Simulation summary

| formula | space group | system | theory | remark | result | expt. |
|---|---|---|---|---|---|---|
| Pt2SnS6 | #162 | 2D form, 1 layer | optB88-vdW | - | cleavage energy 0.35 J/m2 | - |
| Ca3Hf3Sn2C2 | P-4m2 | Ta substituting for Hf (site 1 of 2), 16.7% Ta | r2SCAN | doubtful | mean distance from the doped site to its 2 nearest neighbours 2.404 Å | - |
| Mg3CdO4 | P3m1 | - | r2SCAN | - | hole mass (harmonic mean over directions) 1.277 m_e | - |
| CaSeO4 | #88 | - | r2SCAN | - | calculated widest gap near the Fermi level 4.470 eV; calculated gap between filled and empty levels 4.470 eV | - |
| delta′-Ti2N | #141 | (001) facet, 6.6 Å film | optB86b-vdW | - | work function 3.74 eV | - |
| AlTi4Si3 | #6 | Ga_Si center (site 2 of 3), 8.33% Ga | r2SCAN | - | lattice constant a 5.073 Å; lattice constant b 3.656 Å; lattice constant c 6.630 Å; mean distance from the doped site to its 9 nearest neighbours 2.619 Å; change in volume per atom 0.662 % | - |
| YCBr | #12 | C_i⁰ center, 24-atom cell, from the pure elements | PET-OMat-S (machine-learned potential) | doubtful: it includes the strain energy of another functional's geometry | formation energy 2.37 eV | - |
| Cu2Sb-type MnAlGe | P4/nmm | (100) surface, 5.8 Å film | optB86b-vdW | - | work function 4.70 eV | - |
| PtSeS | P21/c | - | HSE06 | - | calculated band gap 1.86 eV | - |
| TiAs2 | #58 | (010) facet, 16.4 Å film | LDA | doubtful: it includes the strain energy of another functional's geometry | surface energy 1.28 J/m2 | - |
| α-SnO | #129 | Bi_Sn center, 1 in 16 | r2SCAN+rVV10 | - | density of states within about 0.4 eV of the Fermi level 0.081 states/eV per atom | - |
| wurtzite ZnO | P63mc | (10-10) surface, 8.5 Å film | PBE | - | surface energy 0.85 J/m2 | - |
| Al2SrSi2 | #164 | - | r2SCAN | - | density of states within about 0.4 eV of the Fermi level 0.101 states/eV per atom | - |
| ScCuS2 | P3m1 | - | PBEsol | - | lattice constant a 3.702 Å; lattice constant c 5.917 Å; density 4.081 g/cm³; mean distance to the nearest neighbour 2.324 Å; shortest distance between two atoms 2.246 Å | a = 3.729, c = 6.099 Å (trigonal) |
| MgO | #136 | (100) facet, 11.1 Å film | r2SCAN+D4 | - | electron affinity 2.18 eV | MgO (rocksalt, Fm-3m): electron affinity 0.85 eV (300 K) |
| HfO2 | - | (001) film, about 8 Å thick, with W for the outermost Hf | RPBE | - | ionization potential 3.66 eV | - |